{"compound": "Ag2Sr", "space_group": "No. 74", "system": "(101) face, Sr termination above 2 Ag", "method": "r2SCAN", "change in distance of the outermost Sr atoms from the slab midplane on relaxation [Å]": -0.30}
{"compound": "Cr2EuAs2", "space_group": "No. 139", "system": "(101) face, As termination above Cr", "method": "r2SCAN", "change in distance of the outermost As atoms from the slab midplane on relaxation [Å]": -0.01}